First-principles data

crystal & space group & system & method & remark & result \\
\hline
(110) ScPtCu surface & No. 107 & 9.5 Å thick film & BEEF-vdW & - & density of states within about 0.2 eV of the Fermi level 0.568 states/eV per atom \\
Ti3Nb2Ru5 & P4/mmm & (101) surface, 6.0 Å film & r²SCAN & - & density of states within about 0.2 eV of the Fermi level 0.938 states/eV per atom \\
Zr8Au & I4/mmm & (100) surface, 4.8 Å film & r²SCAN & - & density of states within about 0.2 eV of the Fermi level 1.603 states/eV per atom \\
(11-20) PtPdNi2 surface & No. 166 & 5.3 Å thick film & GGA-PBEsol & - & density of states within about 0.2 eV of the Fermi level 1.767 states/eV per atom; spin polarisation near the Fermi level -71.51 %; largest spin moment on one atom 0.944 μB \\
(11-20) Ag4CuIn surface & No. 156 & 5.9 Å thick film & HSE & doubtful & density of states within about 0.2 eV of the Fermi level 0.308 states/eV per atom \\
(110) V5RhPt4 surface & No. 123 & 7.6 Å thick film & GGA-PBEsol & - & density of states within about 0.2 eV of the Fermi level 1.369 states/eV per atom \\
Mg2Zn3Al2 & C2/m & - & r²SCAN & - & density of states within about 0.2 eV of the Fermi level 0.288 states/eV per atom \\
La2Ru2Al & No. 71 & - & rev-vdW-DF2 & - & density of states within about 0.2 eV of the Fermi level 0.635 states/eV per atom \\
(100) YIr4Ge6 surface & No. 121 & 9.9 Å thick film & HSE & - & density of states within about 0.2 eV of the Fermi level 0.267 states/eV per atom \\
(11-20) UCuGa surface & No. 194 & 6.9 Å thick film & r²SCAN & - & density of states within about 0.2 eV of the Fermi level 0.960 states/eV per atom; spin polarisation near the Fermi level 32.46 %; largest spin moment on one atom 2.574 μB \\
SrPdAuSn2 & No. 129 & - & r²SCAN & - & density of states within about 0.2 eV of the Fermi level 0.398 states/eV per atom \\
(100) CaGa3Al surface & No. 107 & 13.0 Å thick film & r²SCAN & - & density of states within about 0.2 eV of the Fermi level 0.282 states/eV per atom \\
ordered Mg0.5Zn0.5Ag & No. 225 & - & BLYP & - & density of states within about 0.2 eV of the Fermi level 0.259 states/eV per atom; mean Fermi velocity 13.55 10⁵ m/s \\
BaY4In5 & P4/mmm & (101) surface, 11.1 Å film & HSE & doubtful & density of states within about 0.2 eV of the Fermi level 0.616 states/eV per atom \\
NbPt8 & I4/mmm & (001) surface, 7.8 Å film & rMS-RPBEl & - & density of states within about 0.2 eV of the Fermi level 1.048 states/eV per atom \\
(001) TiNi4P2 surface & No. 136 & 3.5 Å thick film & HSE & - & density of states within about 0.2 eV of the Fermi level 0.654 states/eV per atom \\